Computed values

When [Fe(OH)2(H2O)3] in aqueous solution (distorted trigonal bipyramidal, quintet) is calculated with ωB97M-V/SMD//B3LYP-D4 with no outer waters, the Fe–OH Wiberg bond index is 0.36, the lowest Fe–OH2 Wiberg bond index is 0.11 and the largest Fe–water Wiberg bond order is 0.14.